Relaxed structures from a DFT study of F on O's site in HfZrO4 (Pc)

They can include metastable forms and reference structures, such as a clean host or a free molecule. Learned potentials proposed many of the starting structures, and made any amorphous part.

A periodic cell (1 F, 24 Hf, 95 O and 24 Zr atoms, charge -1), relaxed in HSE06:
144
Lattice="-5.2731 -10.1022 5.0861 -5.25 5.0511 -10.1482 5.2808 -5.0511 -10.1641" pbc="T T T"
Zr -0.147 -1.098 -17.758
O -1.453 -4.895 -16.48
O -1.439 0.12 -16.479
O -0.715 -2.232 -15.947
Hf -2.542 -6.238 -15.258
Hf 0.182 -3.882 -15.202
Hf -2.449 -1.206 -15.206
O -3.716 -5.104 -13.979
O -1.194 0.173 -13.972
O -1.135 -4.986 -13.946
O -3.817 -0.177 -13.949
O -4.237 -7.619 -13.825
O 0.712 -2.884 -13.394
O -4.534 -2.832 -13.408
O -1.888 -2.204 -13.43
F -1.868 -7.273 -13.349
Zr -2.749 -3.858 -12.661
Zr 2.516 -3.839 -12.687
Zr -0.128 -1.156 -12.698
Zr -2.767 1.187 -12.682
Zr -3.051 -8.97 -12.556
Zr -5.381 -6.427 -12.583
Zr -0.029 -6.204 -12.638
O 3.876 -4.881 -11.452
O -1.387 -9.909 -11.425
O -4.003 -5.257 -11.415
O 1.262 -5.207 -11.397
O -1.364 -4.855 -11.407
O -4.033 -0.177 -11.392
O -1.398 0.181 -11.42
O -3.937 -10.501 -11.321
O -0.694 -7.221 -10.878
O -3.339 -2.859 -10.859
O 1.935 -2.849 -10.862
O -5.969 -2.196 -10.879
O -0.708 -2.181 -10.871
O -3.339 2.193 -10.864
O -3.314 -7.893 -10.798
O -5.988 -7.202 -10.745
Hf -5.068 -8.961 -10.231
Hf 0.175 -8.929 -10.176
Hf 2.84 -6.219 -10.157
Hf -5.077 -3.889 -10.163
Hf -2.403 -11.298 -10.146
Hf -2.415 -6.199 -10.119
Hf 0.197 -3.843 -10.137
Hf -2.445 -1.165 -10.138
Hf -5.065 1.197 -10.111
O -3.819 -10.288 -8.863
O -1.18 -9.926 -8.889
O -3.818 -5.218 -8.881
O 1.44 -5.239 -8.882
O -6.45 -4.874 -8.892
O -1.18 -4.865 -8.873
O 4.051 -4.817 -8.935
O -3.817 -0.175 -8.857
O -6.445 0.179 -8.863
O -1.18 0.175 -8.89
O 0.71 -7.919 -8.365
O 3.352 -7.216 -8.372
O -7.174 -2.185 -8.368
O -1.907 -12.28 -8.339
O -4.555 -7.923 -8.331
O -7.221 -7.209 -8.3
O -1.914 -7.223 -8.326
O -4.566 -2.87 -8.334
O 0.729 -2.864 -8.342
O -1.916 -2.187 -8.345
O -4.552 2.199 -8.318
Zr -8.034 -3.881 -7.66
Zr -0.136 -11.288 -7.624
Zr -2.801 -8.915 -7.614
Zr 2.488 -8.893 -7.619
Zr -5.416 -6.258 -7.617
Zr -0.143 -6.249 -7.598
Zr -2.792 -3.862 -7.598
Zr 2.48 -3.891 -7.615
Zr -5.433 -1.197 -7.578
Zr -0.152 -1.178 -7.614
Zr -2.807 1.21 -7.581
O -6.679 -4.869 -6.357
O -1.413 0.161 -6.354
O -4.035 -10.284 -6.321
O 1.204 -10.295 -6.326
O -1.408 -9.912 -6.338
O -9.297 -5.236 -6.347
O -4.047 -5.243 -6.338
O 1.208 -5.229 -6.334
O -1.418 -4.866 -6.33
O -4.076 -0.201 -6.307
O -8.616 -2.839 -5.974
O -0.741 -12.319 -5.87
O -3.348 -7.908 -5.796
O 1.892 -7.897 -5.839
O -5.987 -7.249 -5.792
O -0.714 -7.24 -5.786
O -3.362 -2.851 -5.804
O 1.922 -2.863 -5.806
O -6.032 -2.206 -5.75
O -0.717 -2.197 -5.804
O -3.313 2.109 -5.726
Hf 0.211 -13.96 -5.138
Hf -2.416 -11.263 -5.063
Hf -5.077 -8.916 -5.055
Hf -7.709 -6.215 -5.067
Hf -2.451 -6.23 -5.07
Hf -5.105 -3.891 -5.079
Hf 0.179 -3.875 -5.073
Hf -2.455 -1.173 -5.076
Hf 0.175 -8.929 -5.032
O -6.456 -4.907 -3.853
O -3.807 -10.285 -3.8
O -1.159 -9.978 -3.797
O -9.172 -5.234 -3.812
O -3.822 -5.215 -3.806
O -1.198 -4.871 -3.802
O -3.788 -0.179 -3.77
O -1.186 0.178 -3.826
O -1.874 -12.326 -3.253
O -4.554 -7.914 -3.268
O -7.207 -7.23 -3.26
O -1.918 -7.242 -3.276
O -4.589 -2.863 -3.267
O 0.699 -2.874 -3.274
O -1.931 -2.187 -3.278
Zr -2.758 -8.931 -2.531
Zr -5.439 -6.209 -2.548
Zr -0.153 -6.221 -2.522
Zr -2.789 -3.868 -2.529
Zr -0.158 -1.188 -2.548
O -4.047 -10.288 -1.269
O -1.406 -9.926 -1.258
O -4.046 -5.235 -1.261
O -1.423 -4.861 -1.25
O -5.988 -7.262 -0.753
O -3.372 -2.831 -0.751
O -3.339 -7.918 -0.729
O -0.724 -2.195 -0.731
Hf -2.472 -11.274 0.012
Hf -5.093 -8.927 -0.018
Hf -2.456 -6.23 0.005
O -3.855 -10.287 1.257
O -3.824 -5.214 1.272
O -4.569 -7.906 1.745

A periodic cell (1 F, 24 Hf, 95 O and 24 Zr atoms, charge +1), relaxed in HSE06:
144
Lattice="-5.2731 -10.1022 5.0861 -5.25 5.0511 -10.1482 5.2808 -5.0511 -10.1641" pbc="T T T"
Zr -0.125 -1.19 -17.776
O -1.418 -4.884 -16.472
O -1.37 0.167 -16.496
O -0.653 -2.218 -15.965
Hf -2.46 -6.251 -15.218
Hf 0.102 -3.931 -15.187
Hf -2.422 -1.18 -15.223
O -3.817 -5.233 -13.953
O -3.796 -0.177 -13.965
O -1.162 0.166 -13.965
O -1.194 -4.894 -13.947
O 0.74 -2.857 -13.476
O -4.54 -7.925 -13.421
O -1.909 -7.244 -13.418
O -4.542 -2.867 -13.422
O -1.894 -2.203 -13.437
Zr -2.775 -8.92 -12.69
Zr -0.135 -6.258 -12.666
Zr -5.411 -6.24 -12.678
Zr -2.786 -3.87 -12.676
Zr 2.493 -3.858 -12.693
Zr -0.126 -1.187 -12.689
Zr -2.768 1.184 -12.68
O -3.988 -10.328 -11.393
O -1.36 -9.873 -11.409
O -4.041 -5.239 -11.406
O 1.238 -5.227 -11.425
O -1.405 -4.871 -11.413
O 3.869 -4.866 -11.428
O -4.035 -0.182 -11.418
O -1.397 0.174 -11.421
O -3.333 -7.92 -10.876
O -5.975 -7.255 -10.872
O -0.696 -7.229 -10.862
O -3.351 -2.863 -10.886
O 1.917 -2.846 -10.905
O -5.98 -2.2 -10.877
O -0.708 -2.206 -10.897
O -3.333 2.179 -10.856
Hf 0.228 -8.904 -10.153
Hf 2.833 -6.22 -10.156
Hf 0.19 -3.881 -10.153
Hf -2.438 -1.2 -10.176
Hf -2.368 -11.149 -10.1
Hf -5.066 -8.926 -10.142
Hf -2.447 -6.225 -10.143
Hf -5.085 -3.879 -10.141
Hf -5.08 1.176 -10.145
O -3.799 -10.253 -8.862
O -1.173 -9.91 -8.885
O -3.819 -5.222 -8.879
O 1.452 -5.225 -8.893
O -6.456 -4.875 -8.874
O -1.186 -4.87 -8.884
O 4.08 -4.875 -8.896
O -3.814 -0.205 -8.905
O -6.439 0.174 -8.86
O -1.195 0.176 -8.897
O -1.912 -12.276 -8.363
O 3.366 -7.239 -8.358
O 0.72 -2.868 -8.356
O -1.914 -2.178 -8.356
O -4.554 -7.909 -8.343
O 0.727 -7.911 -8.347
O -7.186 -7.232 -8.334
O -1.917 -7.224 -8.341
O -4.554 -2.866 -8.345
O -7.18 -2.183 -8.329
O -4.52 2.166 -8.313
Zr -2.742 1.117 -7.711
Zr -0.136 -11.295 -7.592
Zr -2.781 -8.886 -7.576
Zr 2.488 -8.914 -7.607
Zr -5.412 -6.23 -7.597
Zr -0.143 -6.228 -7.608
Zr -8.044 -3.875 -7.602
Zr -2.78 -3.86 -7.608
Zr 2.493 -3.87 -7.611
Zr -5.413 -1.193 -7.588
Zr -0.137 -1.198 -7.606
O -4.044 -10.277 -6.326
O 1.218 -10.284 -6.332
O -1.411 -9.921 -6.336
O -9.301 -5.241 -6.326
O -4.036 -5.223 -6.329
O 1.234 -5.233 -6.342
O -6.671 -4.862 -6.323
O -1.402 -4.856 -6.332
O -4.048 -0.085 -6.344
O -1.43 0.203 -6.347
O -0.718 -12.301 -5.805
O -3.355 -7.896 -5.791
O 1.929 -7.908 -5.802
O -5.984 -7.244 -5.794
O -0.717 -7.245 -5.808
O -8.62 -2.865 -5.795
O 1.916 -2.855 -5.813
O -3.365 -2.824 -5.816
O -5.978 -2.183 -5.78
O -0.714 -2.184 -5.802
F -3.31 2.224 -5.765
Hf 0.179 -13.985 -5.077
Hf -2.453 -11.277 -5.067
Hf -5.08 -8.92 -5.069
Hf 0.179 -8.922 -5.069
Hf -7.715 -6.231 -5.06
Hf -2.442 -6.216 -5.066
Hf -5.084 -3.875 -5.062
Hf 0.19 -3.873 -5.073
Hf -2.45 -1.171 -5.068
O -3.831 -10.277 -3.8
O -1.196 -9.925 -3.805
O -9.098 -5.235 -3.793
O -3.822 -5.223 -3.803
O -6.46 -4.887 -3.794
O -1.187 -4.873 -3.802
O -3.838 -0.171 -3.814
O -1.2 0.186 -3.814
O -1.926 -12.289 -3.272
O -4.566 -7.92 -3.262
O -1.929 -7.232 -3.27
O -4.556 -2.875 -3.257
O 0.709 -2.869 -3.269
O -1.927 -2.178 -3.276
O -7.195 -7.243 -3.246
Zr -2.789 -8.915 -2.524
Zr -5.412 -6.237 -2.52
Zr -0.154 -6.239 -2.528
Zr -2.776 -3.87 -2.529
Zr -0.153 -1.183 -2.539
O -4.06 -10.277 -1.253
O -1.424 -9.926 -1.255
O -4.034 -5.235 -1.252
O -1.41 -4.864 -1.248
O -3.37 -7.897 -0.72
O -6.027 -7.234 -0.712
O -3.347 -2.847 -0.728
O -0.714 -2.191 -0.723
Hf -2.461 -11.283 0.012
Hf -5.094 -8.914 0.012
Hf -2.452 -6.228 0.016
O -3.841 -10.277 1.271
O -3.826 -5.221 1.281
O -4.564 -7.917 1.812

A periodic cell (1 F, 24 Hf, 95 O and 24 Zr atoms, charge +1), relaxed in HSE06:
144
Lattice="-5.2731 -10.1022 5.0861 -5.25 5.0511 -10.1482 5.2808 -5.0511 -10.1641" pbc="T T T"
Zr -0.155 -1.213 -17.768
O -1.396 -4.846 -16.514
O -1.393 0.171 -16.485
O -0.701 -2.204 -15.956
Hf -2.464 -6.163 -15.32
Hf 0.201 -3.876 -15.217
Hf -2.439 -1.184 -15.222
O -3.784 -5.247 -13.964
O -1.165 -4.969 -13.972
O -3.813 -0.186 -13.953
O -1.182 0.165 -13.956
O -4.499 -7.93 -13.416
F -1.947 -7.258 -13.414
O -4.543 -2.877 -13.42
O 0.722 -2.881 -13.417
O -1.898 -2.213 -13.438
Zr -5.403 -6.247 -12.674
Zr -2.771 -3.87 -12.675
Zr 2.517 -3.854 -12.681
Zr -0.136 -1.187 -12.681
Zr -2.775 1.18 -12.681
Zr -2.844 -9.049 -12.637
Zr -0.043 -6.188 -12.642
O -4.035 -10.299 -11.412
O -1.414 -9.941 -11.399
O -4.027 -5.243 -11.413
O 1.25 -5.215 -11.402
O -1.387 -4.879 -11.424
O 3.872 -4.868 -11.416
O -4.037 -0.186 -11.406
O -1.401 0.179 -11.412
O -3.347 -7.919 -10.896
O -5.975 -7.254 -10.873
O -0.727 -7.259 -10.93
O -3.339 -2.863 -10.88
O 1.93 -2.85 -10.878
O -5.975 -2.197 -10.871
O -0.71 -2.193 -10.878
O -3.345 2.194 -10.876
Hf 0.18 -8.923 -10.156
Hf 2.833 -6.222 -10.151
Hf -2.435 -11.302 -10.126
Hf -5.087 -8.924 -10.125
Hf -2.443 -6.235 -10.147
Hf -5.076 -3.88 -10.145
Hf 0.192 -3.85 -10.128
Hf -2.445 -1.177 -10.143
Hf -5.077 1.171 -10.143
O -3.818 -10.284 -8.881
O -1.183 -9.929 -8.881
O -3.818 -5.23 -8.883
O 1.45 -5.225 -8.884
O -6.45 -4.874 -8.873
O -1.186 -4.879 -8.89
O 4.079 -4.871 -8.886
O -3.819 -0.184 -8.873
O -6.452 0.173 -8.883
O -1.188 0.179 -8.881
O 0.713 -7.911 -8.367
O -1.912 -7.244 -8.363
O 3.346 -7.233 -8.363
O -1.91 -12.283 -8.34
O -4.55 -7.921 -8.345
O -7.18 -7.24 -8.335
O -4.556 -2.871 -8.341
O 0.719 -2.863 -8.343
O -7.188 -2.173 -8.322
O -1.915 -2.188 -8.348
O -4.558 2.163 -8.332
Zr -0.144 -11.288 -7.614
Zr -2.777 -8.919 -7.602
Zr 2.475 -8.905 -7.638
Zr -5.41 -6.236 -7.6
Zr -0.147 -6.23 -7.608
Zr -8.041 -3.866 -7.594
Zr -2.782 -3.867 -7.605
Zr 2.489 -3.869 -7.604
Zr -5.405 -1.187 -7.604
Zr -0.149 -1.179 -7.603
Zr -2.781 1.182 -7.6
O -4.037 -10.286 -6.331
O 1.237 -10.283 -6.35
O -1.399 -9.919 -6.333
O -9.302 -5.225 -6.316
O -4.041 -5.233 -6.334
O 1.223 -5.235 -6.337
O -6.669 -4.869 -6.324
O -1.411 -4.872 -6.339
O -4.047 -0.185 -6.318
O -1.409 0.179 -6.332
O -0.71 -12.298 -5.806
O -3.351 -7.906 -5.803
O 1.911 -7.911 -5.818
O -5.983 -7.243 -5.785
O -0.722 -7.247 -5.804
O -3.363 -2.853 -5.798
O 1.917 -2.86 -5.8
O -8.608 -2.847 -5.775
O -6.008 -2.183 -5.772
O -0.721 -2.199 -5.8
O -3.351 2.186 -5.787
Hf 0.182 -13.972 -5.07
Hf -2.443 -11.274 -5.063
Hf -5.081 -8.927 -5.062
Hf 0.176 -8.913 -5.068
Hf -7.714 -6.237 -5.068
Hf -2.457 -6.225 -5.068
Hf -5.092 -3.871 -5.075
Hf 0.18 -3.877 -5.07
Hf -2.445 -1.182 -5.067
O -3.82 -10.276 -3.798
O -1.18 -9.932 -3.802
O -9.125 -5.276 -3.785
O -3.848 -5.217 -3.805
O -1.202 -4.876 -3.808
O -6.503 -4.836 -3.782
O -3.8 -0.167 -3.783
O -1.183 0.174 -3.8
O -1.909 -12.294 -3.269
O -4.56 -7.916 -3.262
O -7.199 -7.224 -3.252
O -1.928 -7.236 -3.271
O 0.703 -2.873 -3.269
O -4.607 -2.848 -3.268
O -1.937 -2.184 -3.26
Zr -2.784 -8.917 -2.52
Zr -5.425 -6.24 -2.523
Zr -0.16 -6.237 -2.53
Zr -2.797 -3.867 -2.526
Zr -0.15 -1.19 -2.525
O -1.41 -9.928 -1.257
O -4.061 -5.225 -1.256
O -1.427 -4.869 -1.263
O -4.047 -10.287 -1.249
O -3.354 -7.91 -0.717
O -5.986 -7.253 -0.714
O -3.375 -2.835 -0.737
O -0.724 -2.196 -0.717
Hf -2.459 -11.282 0.014
Hf -5.085 -8.932 0.017
Hf -2.458 -6.231 0.01
O -3.829 -10.282 1.283
O -3.838 -5.223 1.269
O -4.562 -7.919 1.818

The perfect supercell (24 Hf, 96 O and 24 Zr atoms), relaxed in DD-r2SCAN:
144
Lattice="-5.2731 -10.1022 5.0861 -5.25 5.0511 -10.1482 5.2808 -5.0511 -10.1641" pbc="T T T"
Zr -0.131 -1.186 -17.76
O -1.394 -4.871 -16.488
O -1.394 0.18 -16.488
O -0.704 -2.198 -15.951
Hf -2.436 -6.228 -15.221
Hf 0.196 -3.875 -15.225
Hf -2.436 -1.177 -15.221
O -3.81 -5.229 -13.958
O -1.177 -4.874 -13.962
O -3.81 -0.178 -13.958
O -1.177 0.177 -13.962
O -4.548 -7.923 -13.416
O -1.915 -7.23 -13.419
O -4.548 -2.872 -13.416
O 0.718 -2.872 -13.424
O -1.915 -2.179 -13.419
Zr -2.771 -8.917 -12.678
Zr -5.404 -6.237 -12.674
Zr -0.138 -6.237 -12.682
Zr -2.771 -3.866 -12.678
Zr 2.494 -3.866 -12.686
Zr -0.138 -1.186 -12.682
Zr -2.771 1.185 -12.678
O -4.035 -10.282 -11.406
O -1.402 -9.922 -11.41
O -4.035 -5.231 -11.406
O 1.231 -5.231 -11.414
O -1.402 -4.871 -11.41
O 3.864 -4.871 -11.418
O -4.035 -0.18 -11.406
O -1.402 0.18 -11.41
O -3.345 -7.904 -10.869
O -5.977 -7.249 -10.865
O -0.712 -7.249 -10.873
O -3.345 -2.853 -10.869
O 1.921 -2.853 -10.877
O -5.977 -2.198 -10.865
O -0.712 -2.198 -10.873
O -3.345 2.198 -10.869
Hf 2.822 -6.228 -10.151
Hf -2.444 -11.279 -10.143
Hf -5.077 -8.926 -10.139
Hf 0.188 -8.926 -10.147
Hf -2.444 -6.228 -10.143
Hf -5.077 -3.875 -10.139
Hf 0.188 -3.875 -10.147
Hf -2.444 -1.177 -10.143
Hf -5.077 1.177 -10.139
O -3.818 -10.28 -8.88
O -1.185 -9.925 -8.884
O -3.818 -5.229 -8.88
O 1.448 -5.229 -8.888
O -6.45 -4.874 -8.876
O -1.185 -4.874 -8.884
O 4.081 -4.874 -8.892
O -3.818 -0.178 -8.88
O -6.45 0.177 -8.876
O -1.185 0.177 -8.884
O -1.923 -12.281 -8.341
O -4.555 -7.923 -8.338
O 0.71 -7.923 -8.346
O -7.188 -7.23 -8.333
O -1.923 -7.23 -8.341
O 3.343 -7.23 -8.349
O -4.555 -2.872 -8.338
O 0.71 -2.872 -8.346
O -7.188 -2.179 -8.333
O -1.923 -2.179 -8.341
O -4.555 2.179 -8.338
Zr -0.146 -11.288 -7.604
Zr -2.779 -8.917 -7.6
Zr 2.486 -8.917 -7.608
Zr -5.411 -6.237 -7.596
Zr -0.146 -6.237 -7.604
Zr -8.044 -3.866 -7.592
Zr -2.779 -3.866 -7.6
Zr 2.486 -3.866 -7.608
Zr -5.411 -1.186 -7.596
Zr -0.146 -1.186 -7.604
Zr -2.779 1.185 -7.6
O -4.042 -10.282 -6.328
O 1.223 -10.282 -6.336
O -1.41 -9.922 -6.332
O -9.308 -5.231 -6.32
O -4.042 -5.231 -6.328
O 1.223 -5.231 -6.336
O -6.675 -4.871 -6.324
O -1.41 -4.871 -6.332
O -4.042 -0.18 -6.328
O -1.41 0.18 -6.332
O -0.719 -12.3 -5.795
O -3.352 -7.904 -5.791
O 1.913 -7.904 -5.799
O -5.985 -7.249 -5.787
O -0.719 -7.249 -5.795
O -8.618 -2.853 -5.783
O -3.352 -2.853 -5.791
O 1.913 -2.853 -5.799
O -5.985 -2.198 -5.787
O -0.719 -2.198 -5.795
O -3.352 2.198 -5.791
Hf 0.181 -13.977 -5.069
Hf -2.452 -11.279 -5.065
Hf -5.085 -8.926 -5.061
Hf 0.181 -8.926 -5.069
Hf -7.717 -6.228 -5.057
Hf -2.452 -6.228 -5.065
Hf -5.085 -3.875 -5.061
Hf 0.181 -3.875 -5.069
Hf -2.452 -1.177 -5.065
O -3.825 -10.28 -3.802
O -1.192 -9.925 -3.806
O -9.091 -5.229 -3.794
O -3.825 -5.229 -3.802
O -6.458 -4.874 -3.798
O -1.192 -4.874 -3.806
O -3.825 -0.178 -3.802
O -1.192 0.177 -3.806
O -1.931 -12.281 -3.263
O -4.563 -7.923 -3.26
O -7.196 -7.23 -3.255
O -1.931 -7.23 -3.263
O -4.563 -2.872 -3.26
O 0.702 -2.872 -3.268
O -1.93 -2.179 -3.263
Zr -2.787 -8.917 -2.522
Zr -5.419 -6.237 -2.518
Zr -0.154 -6.237 -2.526
Zr -2.787 -3.866 -2.522
Zr -0.154 -1.186 -2.526
O -1.417 -9.922 -1.254
O -1.417 -4.871 -1.254
O -4.05 -10.282 -1.25
O -4.05 -5.231 -1.25
O -3.36 -7.904 -0.713
O -5.992 -7.249 -0.709
O -3.36 -2.853 -0.713
O -0.727 -2.198 -0.717
Hf -2.459 -11.279 0.014
Hf -5.092 -8.926 0.018
Hf -2.459 -6.228 0.014
O -3.833 -10.28 1.276
O -3.833 -5.229 1.276
O -4.571 -7.923 1.818

The perfect supercell (24 Hf, 96 O and 24 Zr atoms), relaxed in r2SCAN:
144
Lattice="-5.2731 -10.1022 5.0861 -5.25 5.0511 -10.1482 5.2808 -5.0511 -10.1641" pbc="T T T"
Zr -0.129 -1.183 -17.77
O -1.384 -4.862 -16.489
O -1.384 0.189 -16.489
O -0.696 -2.19 -15.939
Hf -2.435 -6.225 -15.229
Hf 0.197 -3.877 -15.233
Hf -2.435 -1.174 -15.229
O -3.819 -5.241 -13.961
O -1.186 -4.861 -13.965
O -3.819 -0.19 -13.961
O -1.186 0.19 -13.965
O -4.559 -7.937 -13.406
O -1.926 -7.216 -13.409
O -4.559 -2.886 -13.406
O 0.707 -2.886 -13.414
O -1.926 -2.165 -13.409
Zr -2.77 -8.92 -12.688
Zr -5.403 -6.234 -12.684
Zr -0.137 -6.234 -12.692
Zr -2.77 -3.868 -12.688
Zr 2.495 -3.868 -12.696
Zr -0.137 -1.183 -12.692
Zr -2.77 1.183 -12.688
O -4.025 -10.291 -11.407
O -1.392 -9.913 -11.411
O -4.025 -5.24 -11.407
O 1.241 -5.24 -11.415
O -1.392 -4.862 -11.411
O 3.874 -4.862 -11.419
O -4.025 -0.189 -11.407
O -1.392 0.189 -11.411
O -3.337 -7.912 -10.857
O -5.969 -7.241 -10.853
O -0.704 -7.241 -10.861
O -3.337 -2.861 -10.857
O 1.929 -2.861 -10.865
O -5.969 -2.19 -10.853
O -0.704 -2.19 -10.861
O -3.337 2.19 -10.857
Hf -2.443 -11.276 -10.151
Hf 0.189 -8.928 -10.155
Hf -2.443 -6.225 -10.151
Hf 2.823 -6.225 -10.159
Hf 0.189 -3.877 -10.155
Hf -2.443 -1.174 -10.151
Hf -5.076 -8.928 -10.147
Hf -5.076 -3.877 -10.147
Hf -5.076 1.174 -10.147
O -3.827 -10.292 -8.883
O -1.194 -9.912 -8.887
O -3.827 -5.241 -8.883
O 1.439 -5.241 -8.891
O -6.46 -4.861 -8.879
O -1.194 -4.861 -8.887
O 4.071 -4.861 -8.895
O -3.827 -0.19 -8.883
O -6.46 0.19 -8.879
O -1.194 0.19 -8.887
O -1.934 -12.267 -8.331
O -4.566 -7.937 -8.328
O 0.699 -7.937 -8.336
O -7.199 -7.216 -8.323
O -1.934 -7.216 -8.331
O 3.332 -7.216 -8.339
O -4.566 -2.886 -8.328
O 0.699 -2.886 -8.336
O -7.199 -2.165 -8.323
O -1.934 -2.165 -8.331
O -4.566 2.165 -8.328
Zr -0.145 -11.285 -7.614
Zr -2.778 -8.92 -7.609
Zr 2.487 -8.92 -7.617
Zr -5.41 -6.234 -7.606
Zr -0.145 -6.234 -7.614
Zr -8.043 -3.868 -7.602
Zr -2.778 -3.868 -7.609
Zr 2.487 -3.868 -7.617
Zr -5.41 -1.183 -7.606
Zr -0.145 -1.183 -7.614
Zr -2.778 1.183 -7.609
O -4.032 -10.291 -6.329
O 1.233 -10.291 -6.337
O -1.4 -9.913 -6.333
O -9.298 -5.24 -6.321
O -4.032 -5.24 -6.329
O 1.233 -5.24 -6.337
O -6.665 -4.862 -6.325
O -1.4 -4.862 -6.333
O -4.032 -0.189 -6.329
O -1.4 0.189 -6.333
O -0.711 -12.292 -5.783
O -3.344 -7.912 -5.779
O 1.921 -7.912 -5.787
O -5.977 -7.241 -5.775
O -0.711 -7.241 -5.783
O -8.61 -2.861 -5.771
O -3.344 -2.861 -5.779
O 1.921 -2.861 -5.787
O -5.977 -2.19 -5.775
O -0.711 -2.19 -5.783
O -3.344 2.19 -5.779
Hf 0.182 -13.979 -5.077
Hf -2.45 -11.276 -5.073
Hf -5.084 -8.928 -5.069
Hf 0.182 -8.928 -5.077
Hf -7.716 -6.225 -5.065
Hf -2.45 -6.225 -5.073
Hf -5.084 -3.877 -5.069
Hf 0.182 -3.877 -5.077
Hf -2.45 -1.174 -5.073
O -3.834 -10.292 -3.805
O -1.202 -9.912 -3.809
O -9.1 -5.241 -3.797
O -3.834 -5.241 -3.805
O -6.467 -4.861 -3.801
O -1.202 -4.861 -3.809
O -3.835 -0.19 -3.805
O -1.202 0.19 -3.809
O -1.941 -12.267 -3.253
O -4.574 -7.937 -3.25
O -1.941 -7.216 -3.253
O -4.574 -2.886 -3.25
O 0.691 -2.886 -3.258
O -1.941 -2.165 -3.253
O -7.207 -7.216 -3.245
Zr -2.786 -8.92 -2.531
Zr -5.418 -6.234 -2.528
Zr -0.152 -6.234 -2.536
Zr -2.786 -3.868 -2.531
Zr -0.152 -1.183 -2.535
O -4.04 -10.291 -1.251
O -1.407 -9.913 -1.255
O -4.04 -5.24 -1.251
O -1.407 -4.862 -1.255
O -3.352 -7.912 -0.701
O -5.984 -7.241 -0.697
O -3.352 -2.861 -0.701
O -0.719 -2.19 -0.705
Hf -2.458 -11.276 0.005
Hf -5.091 -8.928 0.009
Hf -2.458 -6.225 0.005
O -3.842 -10.292 1.273
O -3.842 -5.241 1.273
O -4.582 -7.937 1.828
